Calculated properties

r²SCAN gives IrAuZn (P4/nmm, no. 129) a plasma frequency of 5.69 eV, an rms band velocity at the Fermi level of 5.44 ×10⁵ m/s, an electrical resistivity times electron MFP of 10.4 ×10⁻¹⁶ Ω m², a minimum plasma frequency of 3.69 eV, a maximum plasma frequency of 6.46 eV and a resistivity–mean free path product along the best axis of 8.31 ×10⁻¹⁶ Ω m².
r²SCAN gives MgCu9In2 (R-3m, no. 166) a plasma frequency of 6.54 eV, an rms band velocity at the Fermi level of 8.09 ×10⁵ m/s, an electrical resistivity times electron MFP of 10.2 ×10⁻¹⁶ Ω m², a minimum plasma frequency of 6.13 eV, a maximum plasma frequency of 7.28 eV and a resistivity–mean free path product along the best axis of 8.28 ×10⁻¹⁶ Ω m².
r²SCAN gives ScNb2Mn9 (C2/m, no. 12) a plasma frequency of 1.14 eV, an rms band velocity at the Fermi level of 1.11 ×10⁵ m/s, an electrical resistivity times electron MFP of 44.8 ×10⁻¹⁶ Ω m², a minimum plasma frequency of 1.09 eV, a maximum plasma frequency of 1.19 eV and a resistivity–mean free path product along the best axis of 40.0 ×10⁻¹⁶ Ω m².
r²SCAN predicts that La3Ir2Ge3 (Cmcm, no. 63) has a plasma frequency of 2.46 eV, an rms band velocity at the Fermi level of 2.96 ×10⁵ m/s, an electrical resistivity times electron MFP of 26.7 ×10⁻¹⁶ Ω m², a minimum plasma frequency of 1.74 eV, a maximum plasma frequency of 3.29 eV and a resistivity–mean free path product along the best axis of 16.3 ×10⁻¹⁶ Ω m².